DFT results

| crystal | space group | system | expt. | method | remark | result |
|---|---|---|---|---|---|---|
| Pb$_4$TeSe$_3$ | Pm-3m | - | - | DFT-LDA | - | calculated gap between filled and empty levels 0.108 eV |
| SnSi$_4$C$_5$ | I-4 | neutral missing silicon atom (VSi), 30-atom cell | - | DFT (PBEsol) | - | net spin moment of the cell 2 μB |
| SnSi$_2$Ge$_3$ | I-4m2 | - | - | PBE0@PBE | - | calculated band gap 1.4 eV |
| ZrHfS$_3$Se | Pm | nanosheet, 1 layer | - | rev-vdW-DF2 | doubtful | ionization potential 6.3 eV |
| HfTiS4 | Cmmm | (010) surface, 12.6 Å film | - | DFT (PBEsol) | - | work function 6.1 eV |
| Mo3Se2S4 | P1 | sheet, 1 layer | - | HSE06@PBE | - | calculated band gap 2.2 eV |
| KAgO2 | Cmcm | - | - | HSE06 hybrid DFT | doubtful | calculated widest gap near the Fermi level 2.656 eV |
| VNb (100) | Cmmm | 8.0 Å film | - | DFT (PBE) | - | calculated band gap 0.0 eV |
| B3 BeS | - | arsenic at the sulfur position (AsS), 3.7% As | undoped BeS (F-43m): band gap = 5.5 eV | DFT (PBE) | - | calculated widest gap near the Fermi level 2.360 eV; calculated gap between filled and empty levels 0.000 eV |
| Heusler Ni$_2$MnSb | - | - | - | r2SCAN meta-GGA | - | calculated band gap 0.0 eV |
| In2PSb | P3m1 | - | - | DFT (PBE) | doubtful | shear modulus (Hill average) 21.84 GPa; Young's modulus (Hill average) 56.34 GPa; elastic constant C11 74.55 GPa; elastic constant C12 33.04 GPa; elastic constant C13 23.44 GPa; elastic constant C33 92.94 GPa |
| LaPd2Pt3 | Cmmm | - | - | PET-OMat-S (machine-learned potential) | - | transverse speed of sound in a polycrystal 2.033 km/s; elastic Debye temperature 254.8 K |
| 3R-MoS$_2$ | - | nanosheet, 1 layer | MoS2 (P63/mmc): electron affinity = 4 eV | DFT (PBEsol) | - | electron affinity 4.3 eV |
| HfO2 | P42/nmc | (100) surface, 7.2 Å film | - | WC | doubtful: it includes the strain energy of another functional's geometry | surface energy 1.3 J/m² |
| GaLaMg | P31m | - | - | r2SCAN meta-GGA | - | lattice constant a 7.581 Å; lattice constant c 4.633 Å |
| MoN | P6$_3$/mmc | neutral missing molybdenum atom (VMo) (site 1 of 2), 32-atom cell, Mo-rich | - | DFT (PBE) | doubtful: it includes the strain energy of another functional's geometry | defect formation energy 0.9 eV |